Calculated properties

According to r²SCAN+rVV10, the etch step (*Ge)(*Si)(*SiH)GeH + H(g) → (*Ge)(*SiH)GeH2 + *Si• (H• breaking the Ge-Si back bond, from the Ge side) on (2×1)-reconstructed Si0.5Ge0.5(100) surface with each dimer atom terminated by one hydrogen atom (at a site with one Ge that starts bonded to H at 1.54, Si at 2.40, Si at 2.46 and Ge at 2.44 Å, whose 2.40 Å bond breaks, 1.22 nm² cell) (remark: not checked against measurements; one random arrangement of the alloy) has a ΔE_rxn from isolated reactants to product of -0.89 eV.
According to r²SCAN+rVV10, the ligand transfer F* + SiBr4 → Br* + SiFBr3, which hands Br to a top In atom (originally bonded to 3 O and 3 F) on fluorinated bixbyite In2O3(111), with 3.4 F per nm² (1.78 nm² cell) (remark: not checked against measurements) has a ΔEr from isolated reactants to desorbed products of -1.12 eV, a reaction energy from the separated reactants to the adsorbed products, before desorption of -1.71 eV and a desorption energy (E_des) of the gas-phase product of 0.59 eV.
According to RPBE//rev-vdW-DF2, the reaction Zr(cyclo[C(CH2)CHCHCHCH])* → Zr* + cyclo[C(CH2)CHCHCHCH]* on Al-terminated D023-ZrAl3(110) (remark: this method puts whole depositions too far uphill) has an energy change of the surface reaction, each species adsorbed on its own of 2.01 eV.
At the rev-vdW-DF2 level, Mo(NH3)(PF3)* dissociation to Mo(NH3)* + PF3* on β-Mo2N(001) (Mo/N termination) (remark: this method puts whole depositions too far uphill) shows an energy change of the surface reaction, each species adsorbed on its own of -0.20 eV.
According to rev-vdW-DF2 on r²SCAN+rVV10 geometries, the reaction Ta-N + H2S → Ta-SH + H-N of one molecule with one Ta-N bond in amorphous Ta3N5 (at one 2.06 Å bond picked for a low transition state, with the attacked Ta bonded to 6 N, and the leaving N to 3 Ta at angles of 100° and 144° to the bond) (remark: the same calculation in r2SCAN+rVV10 missed its lab check on reaction energies; a learned potential made the glass; other bonds change too; the search is unsure in glasses with a metal; the molecule falls apart with no barrier; includes a lasting rearrangement of the glass; the search may have missed a lower form) has a ΔE_rxn (vs. free molecule + empty glass, negative = favourable) of 0.45 eV.
According to rev-vdW-DF2, acac release from adsorbed SiI3OC(CH3)(CHC(CH3)(O)) to give adsorbed acac and adsorbed SiI3 on Ni/Si-terminated NiSi(010) (axes b < a < c) (acac: acetylacetonate) (remark: not checked against measurements; a lower, chelated state may have been missed; an adsorbate has partly split) has an energy change of the surface reaction, each species adsorbed on its own of -1.61 eV.
At the HSE06-D3(BJ)//r²SCAN+rVV10 with a ωB97M-V cluster correction level, the reaction SiH3(g) + H* → SiH4(g) (abstraction by a radical) at a surface Ge atom on H-terminated Ge(001)-(2×1) (lateral cell area of 2.56 nm²) (remark: not checked against measurements) shows a reaction energy after desorption of the gaseous product, relative to the separated reactants of -0.95 eV, a reaction energy from separated reactants to adsorbed products, before desorption of -1.26 eV and an E_des of the gaseous product of 0.31 eV.
At the optB88-vdW//rev-vdW-DF2 level, the reaction Cu(CH3N(CH3)CH2C(CH3)O)(dmap)* → Cu(dmap)* + CH3N(CH3)CH2C(CH3)O* on Al/Cu-terminated θ-CuAl2(101) (dmap: 1-dimethylamino-2-propoxide) (remark: this method puts whole depositions too far uphill; a bond is so stretched that an adsorbate may be little more than its pieces) shows an energy change of the surface reaction, each species adsorbed on its own of -1.25 eV.
At the PBE0-D3(BJ) on r²SCAN+rVV10 geometries level, the reaction Ti-O + NH3 → Ti-NH2 + H-O of one molecule with one Ti-O bond in vitreous TiSi2O6 (one typical bond, r = 1.93 Å, θ(Ti–O–Ti) = 92°/128° to it, nearest neighbors of attacked Ti: 5 O, of leaving O: 3 Ti) (remark: the same calculation in r2SCAN+rVV10 missed its lab check on reaction energies; a learned potential made the glass; other bonds change too; the search is unsure in glasses with a metal) shows a ΔE_rxn (vs. free molecule + empty glass, negative = favourable) of 0.27 eV.
According to optB88-vdW//rev-vdW-DF2, the reaction Al(Me-amd)(C2H5)* → Al(C2H5)* + Me-amd* on Al-terminated NiAl(100) (Me-amd: N,N'-dimethylacetamidinate) (remark: this method puts whole depositions too far uphill) has an energy change of the surface reaction, each species adsorbed on its own of -0.14 eV.
According to RPBE//rev-vdW-DF2, CF4(ads) → CF3(ads) + F(ads) on the Ir(100) surface (remark: not checked against measurements) has an energy change of the surface reaction, each species adsorbed on its own of 0.09 eV.
According to HSE06-D3(BJ)//r²SCAN+rVV10, the reaction WF5* → WF4* + F* (further dissociation; following WF6 → WF5* + F*; the grafted W is bonded to three N of the surface) on bare β-Si3N4(0001) surface (lateral cell area of 1.50 nm²) (remark: not checked against measurements; the starting surface has a lower form) has a ΔE_rxn of -2.08 eV and a reaction energy for forming the product at the most favorable site found of -2.23 eV.
According to r²SCAN+rVV10, the reaction O-H* + Ta(NtBu)(NMe2)3 → O-Ta(NtBu)(NMe2)2* + HNMe2 (first ligand exchange) on hydroxylated α-phase Al2O3(0001) at 15.3 bridging OH per nm² (lateral cell size 1.37 nm²) (remark: not checked against measurements; other bonds change too) has a ΔE from infinitely separated reactants to infinitely separated products of -1.57 eV.
According to rev-vdW-DF2, the reaction Ru(cymene)(chd)* + O* → Ru(cyclo[C(C(CH3)2)CHCHC(CH3)CHCH])(chd)* + OH* on Ru(10-11) (chd: 1,3-cyclohexadiene, cymene: p-cymene) (remark: this method puts whole depositions too far uphill; an adsorbate's ring lies on the surface, and has nearly left its metal) has an energy change of the surface reaction, each species adsorbed on its own of -3.00 eV.
At the r²SCAN+rVV10//rev-vdW-DF2 level, the decomposition of adsorbed SiH2Cl2 to adsorbed SiHCl2 and adsorbed H on silicon-terminated NbSi2(10-12) with 13.7 preadsorbed silicon atoms per square nanometer (lateral cell area: 1.53 nm²) (remark: not checked against measurements; the surface itself rearranges; the layer has a lower arrangement that the search missed) shows an energy change of the surface reaction, each species adsorbed on its own of -1.12 eV.
According to r²SCAN+rVV10, the reaction Ca-O + HF → Ca-F + H-O of one molecule with one Ca-O bond in vitreous CaMgSi2O6 (at one 2.45 Å bond picked for a low product, with the attacked Ca bonded to 5 O, and the leaving O to 1 Si, 1 Mg and 1 Ca at angles of 98° and 137° to the bond) (remark: this method missed its lab check on reaction energies; a learned potential made the glass; other bonds change too; the search is unsure in glasses with a metal; the molecule falls apart with no barrier) has a ΔE_rxn (vs. free molecule + empty glass, negative = favourable) of -1.90 eV.